crystal	system	functional	remark	electric quadrupole coupling constant C_Q of the O-17 nucleus [MHz]
InGaZnO4 in a low-density amorphous state at 5.53 g/cm³	O atom (bonded to 3 In and 1 Zn; 3.52 Å from the defect) at an O vacancy (charge +2; the missing O was bonded to 1 Ga and 2 Zn; nearest metals Zn at 2.3 Å, Ga at 2.3 Å, Ga at 3.0 Å, Zn at 3.2 Å and Ga at 3.8 Å)	LAK on r2SCAN geometries	such values missed their lab check; a learned potential made the glass; includes a lasting rearrangement of the glass	-3.27